DFT results

Crystal & System & Method & Remark & Result \\
\hline
vacuum-separated ZrO2 (010) slab containing 6 cation layers and constructed from the monoclinic structure (space group P21/c) & at -3% biaxial strain, bare & r2SCAN+rVV10 & the same calculation in HSE06 missed its lab check; the k-mesh can miss a band edge & ionization energy from the bulk VBM averaged over both surfaces 8.27 eV \\
slab model of the orthorhombic Pbcn Hf0.5Zr0.5O2 (010) surface (free-standing, 6 cation layers) & indexed on a 4.9 × 5.7 × 5.2 Å cell, Hf and Zr in alternate planes, bare & HSE06 on r2SCAN+rVV10 geometries & not checked against measurements; the k-mesh can miss a band edge & ionization energy (IE) on the side with the higher vacuum energy 7.98 eV; surface ionization potential on the side where the vacuum level lies lower 7.67 eV; electron affinity of the surface with the higher vacuum level 2.99 eV; depth of the conduction band minimum below the lower of the two surface vacuum levels 2.67 eV; calculated bandgap (counting any surface states) 4.99 eV \\